Calculated properties

An Y substitutional on Th in K$_2$S$_2$SeTh in C2/m, #12 was studied in r2SCAN+rVV10 with HSE06 band edges, where its unpaired electron count at charge +1 equals 0.00, its unpaired electron count at charge 0 equals 1 and its unpaired electron count at charge -1 equals 0.00.
A dilute Ag solute in hexagonal Mn3Sn in P63/mmc was studied in r2SCAN meta-GGA (remark: it replaces Mn), where its enthalpy of solution at saturation equals 0.32 eV and its volume change of the host lattice equals 5.6 Å³ per solute atom.
The (100) surface of CeRh3B in Pm-3m (ending in CeRh over Rh2B and, on the other side, ending in Rh2B over CeRh) was studied in r2SCAN meta-GGA, where its mean specific surface energy equals 1.89 J/m² and its mean direction-averaged surface stress (tensile positive) equals 2.7 N/m.
Hf on Al's site next to a vacancy of N in wurtzite AlN in P63mc was studied in r2SCAN meta-GGA, where its binding energy (positive if bound) for Hf$_\text{Al}^{+}$ + V$_\text{N}^{2+}$ → (Hf$_\text{Al}$-V$_\text{N}$)$^{3+}$ equals -0.78 eV, its binding energy (positive if bound) for Hf$_\text{Al}^{+}$ + V$_\text{N}^{+}$ → (Hf$_\text{Al}$-V$_\text{N}$)$^{2+}$ equals -0.32 eV, its binding energy (positive if bound) for Hf$_\text{Al}^{+}$ + V$_\text{N}^{0}$ → (Hf$_\text{Al}$-V$_\text{N}$)$^{+}$ equals 1.05 eV, its binding energy (positive if bound) for Hf$_\text{Al}^{+}$ + V$_\text{N}^{-}$ → (Hf$_\text{Al}$-V$_\text{N}$)$^{0}$ equals 2.58 eV, its binding energy (positive if bound) for Hf$_\text{Al}^{0}$ + V$_\text{N}^{-}$ → (Hf$_\text{Al}$-V$_\text{N}$)$^{-}$ equals 3.16 eV and its binding energy (positive if bound) for Hf$_\text{Al}^{0}$ + V$_\text{N}^{2-}$ → (Hf$_\text{Al}$-V$_\text{N}$)$^{2-}$ equals 3.45 eV.